DFT results

We ran rev-vdW-DF2//r2SCAN+rVV10 on the reaction SiMe3Cl → SiMe3* + Cl* (dissociative adsorption) on bare Si(100), with buckled dimers (p(2×2)) (1.18 nm² cell) (remark: not checked against measurements) and found that its adsorption energy before reaction (negative if bound) is -0.65 eV, its ΔE_rxn from the separated reactants to the product is -2.09 eV and its reaction energy for the lowest-energy site found, from separated reactants to product is -2.18 eV.
When the etch step (*O)2TiF2 + HCl(g) → (*O)TiClF2 + *OH (HCl breaking the Ti-O back bond; once the site has reacted with 1 HF; Ti in place of the reacting Si atom; the site also has a dative bond to *OH) on α-cristobalite SiO2(101) surface with 4.9 single silanols/nm² (1.63 nm² cell) is calculated with r2SCAN+rVV10 (remark: not checked against measurements), the reactant adsorption energy (negative if bound) is -0.33 eV and the reaction energy ΔEr (product relative to isolated reactants) is -0.10 eV.